DFT results

Crystal, Case, Method, Remark, Result
gaseous ZrF(OH), name: fluoro(hydroxo)zirconium, ωB97X-D3(BJ), a ground state's spin is unsure, internuclear separation R(Zr–F) 1.936 Å; internuclear separation R(Zr–O) 1.932 Å; angle between the Zr–F and Zr–O bonds 141 degrees
gaseous ZrF2(OH), name: difluoro(hydroxo)zirconium, ωB97X-D3(BJ), -, zirconium–fluorine distance (centre to ligand) 1.923 Å; internuclear separation R(Zr–O) 1.916 Å; angle between two Zr–F bonds 120 degrees; angle between the Zr–F and Zr–O bonds 120 degrees
the product complex of the gas-phase abstraction ZrF4 + SiH3 → ZrF3 + SiH3F, doublet, ωB97X-D3(BJ), -, Zr–F distance (bond broken in the reaction) 2.38 Å; zirconium-fluorine bond order from Mayer analysis for the bond that the reaction breaks 0.16; r_Si–F (bond formed during the reaction) 1.66 Å; MBO of the Si–F bond that forms in the reaction 0.85
gaseous ZrF3(OH)⁺, "doublet, cation of: trifluoro(hydroxo)zirconium", ωB97X-D3(BJ), -, zirconium–fluorine distance (centre to ligand) 1.854 Å; internuclear separation R(Zr–O) 2.284 Å; smallest F–Zr–F valence angle 113 degrees; ∠(F–Zr–F)_max 114 degrees; θ_min(F–Zr–O) 101 degrees; max. bond angle F-Zr-O 108 degrees
gaseous ZrF3(NMe2), name: (dimethylamido)trifluorozirconium, ωB97X-D3(BJ), -, zirconium–fluorine distance (centre to ligand) 1.921 Å; internuclear separation R(Zr–N) 1.995 Å; smallest F–Zr–F valence angle 107 degrees; ∠(F–Zr–F)_max 113 degrees; angle between the Zr–F and Zr–N bonds 108 degrees
gaseous ZrF4(NCMe), NCMe: acetonitrile, PBE0-D3(BJ), -, "R(Zr-F), central atom-ligand 1.910 Å; R(Zr-N), central atom-ligand 2.448 Å; intrinsic atomic orbital partial charge on the central zirconium 1.91 e; net Bader charge on the Zr center 2.80 e"
gaseous ZrF(NH2)⁻, "doublet, anion of: amidofluorozirconium", ωB97X-D3(BJ), -, internuclear separation R(Zr–F) 1.973 Å; internuclear separation R(Zr–N) 2.069 Å; angle between the Zr–F and Zr–N bonds 141 degrees
gaseous ZrF4(NMe3), -, PBE0-D3(BJ), -, "R(Zr-F), central atom-ligand 1.916 Å; R(Zr-N), central atom-ligand 2.464 Å; intrinsic atomic orbital partial charge on the central zirconium 1.92 e; net Bader charge on the Zr center 2.78 e"
intermediate in the gas-phase ligand-exchange reaction ZrF4 + AlCl3 → ZrClF3 + AlCl2F, "singlet, with both the reactant and the product bonds", ωB97X-D3(BJ), -, Zr–F distance (bond broken in the reaction) 2.18 Å; zirconium-fluorine bond order from Mayer analysis for the bond that the reaction breaks 0.33; Al–Cl distance (bond broken in the reaction) 2.25 Å; aluminum-chlorine bond order from Mayer analysis for the bond that the reaction breaks 0.69; r_Zr–Cl (bond formed during the reaction) 2.57 Å; MBO of the Zr–Cl bond that forms in the reaction 0.55
pre-reactive complex of the abstraction ZrF4 + H → ZrF3 + HF in the gas phase, total electron spin 1/2, ωB97X-D3(BJ), -, Zr–F distance (bond broken in the reaction) 1.90 Å; zirconium-fluorine bond order from Mayer analysis for the bond that the reaction breaks 0.92; r_H–F (bond formed during the reaction) 3.54 Å; MBO of the H–F bond that forms in the reaction 0.00
ligand-exchange pathway from ZrF4 + Al(C2H5)3 to Zr(C2H5)F3 + Al(C2H5)2F in the gas phase, -, ωB97X-D3(BJ), -, "Zr–F bond distance (reacting bond, first reactant) 1.90 Å; Mayer bond order in reactant 1 of the Zr–F bond involved in the reaction 0.92; Zr Hirshfeld charge (first reactant) 1.06 e; bond distance d(Al–C) (reactant 2, reacting bond) 1.96 Å; Mayer's bond order for the reacting aluminum-carbon bond in the second-listed reactant 1.03; Hirshfeld charge on Al in the second reactant 0.57 e"
an intermediate of the gas-phase ligand exchange ZrF4 + AlI3 → ZrF3I + AlFI2, "singlet, with both the old and the new bonds, off the path", ωB97X-D3(BJ), -, Zr–F distance (bond broken in the reaction) 2.24 Å; zirconium-fluorine bond order from Mayer analysis for the bond that the reaction breaks 0.30; Al–I distance (bond broken in the reaction) 2.53 Å; aluminum-iodine bond order from Mayer analysis for the bond that the reaction breaks 0.87; r_Zr–I (bond formed during the reaction) 3.05 Å; MBO of the Zr–I bond that forms in the reaction 0.44